Computed values

According to PBEsol, ordered Cd$_{0.5}$Zn$_{0.5}$O [P3m1, no. 156] (-0.75% equibiaxial strain in (0001)) has a strain energy of 0.786 meV/atom and a mean in-plane stress (negative in compression) of -1.073 GPa.

At the PET-OMat-S (machine-learned potential) level, Ti2Nb2VN5 [I4mm] (+2% biaxial strain in the (100) plane) shows a strain energy of 11.26 meV/atom and a mean in-plane stress (negative in compression) of 8.590 GPa.

At the PET-OMat-S (machine-learned potential) level, R8 Ge [R$\bar{3}$, no. 148] (-0.75% equibiaxial strain in (11$\bar{2}$0)) shows a strain energy of 0.814 meV/atom and a mean in-plane stress (negative in compression) of -0.839 GPa.

At the PET-MAD-S 1.6 (machine-learned potential) level, NbTa$_{2}$Si$_{6}$ [C222, no. 21] (-1.2% strain applied along the [010] axis) shows a strain energy of 2.029 meV/atom and an applied uniaxial stress (σ > 0 for tension) of -3.817 GPa.

According to PET-MAD-S 1.6 (machine-learned potential), Nb$_{2}$BiGe$_{2}$Sb [P4mm, no. 99] (+1.6% biaxial strain parallel to (100), zero out-of-plane strain) has a strain energy of 7.767 meV/atom and a mean in-plane stress (negative in compression) of 3.739 GPa.

At the PBEsol level, AlInO$_{3}$ [R32, no. 155] (+0.8% equibiaxial strain in (11$\bar{2}$0)) shows a strain energy of 1.259 meV/atom and a mean in-plane stress (negative in compression) of 2.570 GPa.

According to LDA, InSbSe$_{3}$ [R3m, no. 160] (-1.5% equibiaxial strain in (0001)) has a strain energy of 3.551 meV/atom and a mean in-plane stress (negative in compression) of -1.530 GPa.

At the PET-MAD-S 1.6 (machine-learned potential) level, InGa2AlP4 [Cm] (+2% biaxial strain in the (010) plane) shows a strain energy of 8.292 meV/atom and a mean in-plane stress (negative in compression) of 3.034 GPa.

According to PBE+D3(BJ), WMoS2Se2 [P3m1] (+2% biaxial strain in the (0001) plane) has a strain energy of 11.46 meV/atom and a mean in-plane stress (negative in compression) of 4.790 GPa.

At the bond-order (force field) level, ordered CdSe$_{0.5}$Te$_{0.5}$ [R3m, no. 160] (+3% equibiaxial strain in (0001)) shows a strain energy of 13.84 meV/atom and a mean in-plane stress (negative in compression) of 2.311 GPa.

According to PET-OMat-S (machine-learned potential), CrNbCN [R3m] (+4.5% shear strain between [11-20] and [1-100]) has a strain energy of 8.806 meV/atom and a shearing stress (τ) of 6.157 GPa.

At the PET-OMat-S (machine-learned potential) level, ordered Sn$_{0.5}$Ge$_{0.5}$ [Cm, no. 8] (-1% equibiaxial strain in (001)) shows a strain energy of 1.039 meV/atom and a mean in-plane stress (negative in compression) of -0.687 GPa.

At the Stillinger-Weber (force field) level, Cd4SSe2Te [P3m1] (+0.5% biaxial strain in the (0001) plane) shows a strain energy of 0.440 meV/atom and a mean in-plane stress (negative in compression) of 0.498 GPa.

According to revPBE, SnCsI$_{2}$Br [P4/mmm, no. 123] (+2.4% biaxial strain parallel to (001), zero out-of-plane strain) (remark: doubtful) has a strain energy of 6.491 meV/atom.

At the vdW-DF2 level, Ag$_{3}$Sb [P$\bar{6}$m2, no. 187] (+1% equibiaxial strain in (0001)) shows a strain energy of 0.872 meV/atom and a mean in-plane stress (negative in compression) of 0.496 GPa.

According to PET-OMat-S (machine-learned potential), Ga$_{2}$NiO$_{4}$ [R3m, no. 160] (+0.75% strain applied along the [0001] axis) has a strain energy of 0.428 meV/atom and an applied uniaxial stress (σ > 0 for tension) of 1.712 GPa.

According to MACE-MPA-0 (machine-learned potential), ordered Ta$_{0.2}$Nb$_{0.8}$N [P$\bar{6}$m2, no. 187] (+2.4% equibiaxial strain in (11$\bar{2}$0)) has a strain energy of 28.41 meV/atom and a mean in-plane stress (negative in compression) of 16.78 GPa.

According to CHGNet 0.3.0 (machine-learned potential), Ag [C2/m, no. 12] (+2.4% equibiaxial strain in (001)) has a strain energy of 3.223 meV/atom and a mean in-plane stress (negative in compression) of 1.098 GPa.

At the WC level, Sc$_{2}$LuN$_{3}$ [Immm, no. 71] (+2.4% uniaxial deformation along [001], cell otherwise fixed) shows a strain energy of 8.492 meV/atom and an applied uniaxial stress (σ > 0 for tension) of 9.295 GPa.

At the PET-OMat-S (machine-learned potential) level, xifengite (Fe$_{5}$Si$_{3}$) (-3.6% biaxial strain parallel to (0001), zero out-of-plane strain) shows a strain energy of 44.83 meV/atom and a mean in-plane stress (negative in compression) of -19.54 GPa.

At the MACE-MPA-0 (machine-learned potential) level, rhombohedral GeTe (-1.5% equibiaxial strain in (0001)) shows a strain energy of 2.670 meV/atom and a mean in-plane stress (negative in compression) of -0.982 GPa.

According to PBE, W2MoO9 [Cmmm] (+2% uniaxial strain along [010], other dimensions held) has a strain energy of 6.657 meV/atom and an applied uniaxial stress (σ > 0 for tension) of 6.796 GPa.

According to PBE+D3(BJ), ordered In$_{0.25}$Ga$_{0.75}$Te [P3m1, no. 156] (+4.5% biaxial strain parallel to (0001), zero out-of-plane strain) has a strain energy of 28.38 meV/atom and a mean in-plane stress (negative in compression) of 3.006 GPa.

According to SevenNet-0 (machine-learned potential), Zr$_{2}$PbBaO$_{6}$ [Pmm2, no. 25] (+1% uniaxial deformation along [010], cell otherwise fixed) has a strain energy of 1.112 meV/atom and an applied uniaxial stress (σ > 0 for tension) of 2.277 GPa.

At the PBEsol level, Fe$_{5}$Mn [P$\bar{3}$m1, no. 164] (+1.5% equibiaxial strain in (0001)) (remark: doubtful) shows a strain energy of 7.088 meV/atom.

According to PET-MAD-S 1.6 (machine-learned potential), In3Al2BN6 [P31m] (+1% uniaxial strain along [0001]) has a strain energy of 1.286 meV/atom and an applied uniaxial stress (σ > 0 for tension) of 3.429 GPa.

At the PBEsol level, Ga$_{4}$NPAs$_{2}$ [I$\bar{4}$, no. 82] (+2% equibiaxial strain in (001)) shows a strain energy of 6.177 meV/atom and a mean in-plane stress (negative in compression) of 2.605 GPa.

At the PET-OMat-S (machine-learned potential) level, Ga$_{5}$In$_{2}$As$_{2}$Sb$_{5}$ [Cm, no. 8] (-0.5% equibiaxial strain in (100)) shows a strain energy of 0.434 meV/atom and a mean in-plane stress (negative in compression) of -0.463 GPa.

According to PBEsol, ordered Ga$_{0.5}$Al$_{0.5}$Sb$_{0.75}$P$_{0.25}$ [P3m1, no. 156] (+1.5% equibiaxial strain in (0001)) has a strain energy of 4.429 meV/atom and a mean in-plane stress (negative in compression) of 1.827 GPa.

At the PET-OMat-S (machine-learned potential) level, Zn$_{2}$Cd$_{3}$MgS$_{6}$ [P3m1, no. 156] (+0.75% strain applied along the [1$\bar{1}$00] axis) shows a strain energy of 0.249 meV/atom and an applied uniaxial stress (σ > 0 for tension) of 0.445 GPa.

According to PBE, ordered Hf$_{0.4}$Zr$_{0.6}$Se$_{2}$ [C2/m, no. 12] (+1.5% uniaxial deformation along [010], cell otherwise fixed) has a strain energy of 2.343 meV/atom and an applied uniaxial stress (σ > 0 for tension) of 2.286 GPa.

At the PBEsol level, Pd$_{6}$PtFe$_{7}$ [P4/mmm, no. 123] (+1.5% biaxial strain parallel to (001), zero out-of-plane strain) (remark: doubtful) shows a strain energy of 7.653 meV/atom.